First-principles data

Pu2 S4 Sr1 in Cmcm / r²SCAN+rVV10 shifted to the HSE06 gap / theoretical onset energy in excess of the band gap E$_{g}$: 0.04 eV / direct absorption onset at α = 10 μm⁻¹: 1.83 eV / coefficient of direct absorption for 589 nm light: 9.9 per μm / ideal solar conversion efficiency of a 0.5 micron thick PV cell without phonon-assisted absorption: 27.3 %
Ni1 O24 P6 Sb2 Ti3 in R3 / r²SCAN+U / per-atom electron population of the occupied Ni(3d) states: 8.2 / occupied Ni 3d band center relative to the valence band maximum: -4.39 eV / per-atom electron population of the occupied Ti(3d) states: 2.0 / occupied Ti 3d band center relative to the valence band maximum: -4.45 eV / per-atom electron population of the occupied Sb(5s) states: 1.7 / occupied Sb 5s band center relative to the valence band maximum: -8.82 eV
Pd1 Pt1 Sr4 in P4/mmm / r2SCAN / abs(C$_{Q}$) for Pd: 5.17 MHz / frequency of the uppermost Pd NQR line: 1.55 MHz
Au1 Bi2 Te1 in R$\bar{3}$m / r²SCAN+rVV10 / ε′(633 nm): -27 / imaginary part of the dielectric constant at a wavelength of 633 nm: 14
Y3PdPt2InSn2 in Amm2, 119Sn Mössbauer spectrum / r2SCAN / isomer shift at Sn nuclei (CaSnO$_{3}$ or SnO$_{2}$ standard): 1.71 mm/s / ΔE$_{Q}$(Sn): 0.54 mm/s / V$_{zz}$ at the Sn nucleus: -6.40 ×10²¹ V/m² / tin electric field gradient (EFG) asymmetry parameter: 0.34
YHfAl in P4/nmm / r2SCAN / minimum Hf–Al interatomic distance: 2.93 Å / minimum Y–Al interatomic distance: 3.13 Å
Ga1 Se3 Y4 in Pm$\bar{3}$m / r2SCAN / formation enthalpy: -1.76 eV per atom
Ge1 Ir1 Nd1 in Pnma, 193Ir Mössbauer resonance / r2SCAN / δ$_{IS}$ (Ir, rel. to Ir metal): 0.46 mm/s
Pd2 Sr1 Zn5 in Immm / r2SCAN / unscreened Drude plasma frequency ħω_p: 5.70 eV / lowest of the three principal unscreened plasma energies: 5.26 eV / first (lowest) plasmon energy: 6.52 eV / localized surface plasmon resonance quality factor −ε$_{1}$/ε$_{2}$ at 633 nm: 1.8 / solar absorptance α$_{s}$ (opaque): 21 % / luminous transmittance of a 10 nm thick film: 35 %
Ba3 N1 Sn1 in Pm$\bar{3}$m / r²SCAN+rVV10 / minimum Ba–N interatomic distance: 2.75 Å / minimum Ba–Sn interatomic distance: 3.89 Å
Ba2 Br1 Sn1 in C2/m / HSE06 / theoretical E$_{gap}$: 0.00 eV
NiCrN2 in I-42d / r2SCAN / ε$_{2}$ at 3 eV excluding the intraband (Drude) term: 12 / ε$_{2}$ at 5 eV excluding the intraband (Drude) term: 7.0
CsMnMo2O8 in C2/m / r²SCAN+U shifted to the HSE06 gap / direct absorption onset at α = 1 μm⁻¹: 4.26 eV / theoretical onset energy in excess of the band gap E$_{g}$: 1.10 eV / direct absorption onset at α = 10 μm⁻¹: 4.49 eV / coefficient of direct absorption for 589 nm light: 0.00 per μm / ideal solar conversion efficiency of a 0.5 micron thick PV cell without phonon-assisted absorption: 0.1 %
Ba2 Ge4 Rh5 in Fmmm / r2SCAN / N(E$_{F}$): 0.52 per eV per atom
Ag1 La1 Se2 in P$\bar{4}$2$_{1}$m / r²SCAN+rVV10 / conduction-band density-of-states effective mass: 0.30 m0 / effective DOS N$_{c}$ (T = 300 K): 4.2e+18 cm^-3 / energy of the next conduction band above the lowest one: 0.62 eV / effective mass of a hole (m*$_{h}$): 0.71 m0 / density of states effective mass of holes: 0.70 m0 / effective valence band density of states (300 K): 1.5e+19 cm^-3
Hf1 Na2 S1 Se2 in C2/m / r2SCAN / formation enthalpy: -1.59 eV per atom